Calculated properties

Q: What does harmonic transition-state theory on optB88-vdW//rev-vdW-DF2 give for the reaction HCl* → Cl* + H* on Si-terminated tetragonal MoSi2(112) precovered with 4.8 Cl per nm² (1.24 nm² cell) (remark: the same calculation in rev-vdW-DF2 missed its lab check on clean surfaces' barriers; the surface itself rearranges; the layer rearranges into a higher form than its reference, and a lower one may exist)?
A: The log10 of the forward rate constant in s⁻¹ (200 °C) is 7.6, the log10 of the forward rate constant in s⁻¹ (300 °C) is 8.4, the log10 of the forward rate constant in s⁻¹ (400 °C) is 9.1, the log10 of the backward rate constant in s⁻¹ (300 °C, per site at unit coverages) is 0.8 and the log10 of the reaction probability per collision from the gas (300 °C, if the layer doesn't block it) is -4.2.